Pd3PtAl3Ge in R3, #146 / RPBE / calculated bandgap energy: 0.00 eV
W3GeSi5 in Cm, #8, -3% biaxial strain in the (010) plane / DFT-PBEsol / calculated bandgap energy: 0.00 eV
α-quartz SiO2 in P3121 / HSE06@PBE / calculated bandgap energy: 7.69 eV [observed: band gap = 9.0 eV (quartz, approximate)]
MnFe5Co in Cm / DFT-PBE / calculated bandgap energy: 0.00 eV